Calculated properties

β-Si3N4(0001) with 6.0 NH2 and 6.0 NH per nm², surface N atom (bonded to H and Si, and to Si of the adsorbate; donating an H bond to N; level with the adsorbate-free surface's top heavy atom) beside the adsorbed product of the step N-H* + SiHCl3 → N-SiHCl2* + HCl, coverage 0.67 per nm² | HSE06 ΔSCF on r2SCAN+rVV10 geometries (remark: its lab check passed, but had no case like this; the product may have lower forms) | N 1s BE (vs. E_vac of the adsorbate-free surface, one-point calibration to experiment): 401.70 eV | binding energy offset of the nitrogen 1s photoemission peak from the substrate's own peak: 1.26 eV